With GFN1-xTB (tight binding), we obtain for Ge$_{5}$Si$_{3}$ (space group R3m) (+1.5% biaxial strain in the (0001) plane) a V/N of 24 A^3/atom.

With PET-MAD-S 1.6+D3(BJ) (machine-learned potential), we obtain for In$_{3}$Ga$_{2}$Sb$_{5}$ (space group Cm) (-1.2% uniaxial strain along [100]) a V/N of 32 A^3/atom.